DFT results

According to r2SCAN meta-GGA, trigonal Rb2Ti(PO4)2 (space group P-3) has a dE_g/dP of 102 meV/GPa, a calculated hydrostatic deformation potential of the gap (dE_g/dlnV) of -4.74 eV, a calculated V(∂E_g^dir/∂V) of -4.73 eV and a bulk modulus −V(∂P/∂V) of 46.4 GPa.
According to r2SCAN meta-GGA, MgZr(SO4)3 (space group R3c) has a dE_g/dP of 3.4 meV/GPa, a calculated hydrostatic deformation potential of the gap (dE_g/dlnV) of -0.14 eV, a calculated V(∂E_g^dir/∂V) of 0.26 eV and a bulk modulus −V(∂P/∂V) of 41.8 GPa.